compound, space group, theory, shear modulus G [GPa], modulus of elasticity [GPa], Poisson ratio (ν), D_calc [g cm⁻³], bulk modulus −V(∂P/∂V) [GPa], elastic anisotropy (universal index)
Sr₄HgSn₂ intermetallic, R3̄m, r2SCAN, 21.1, 51.1, 0.21, 5.05, 29.6, 0.06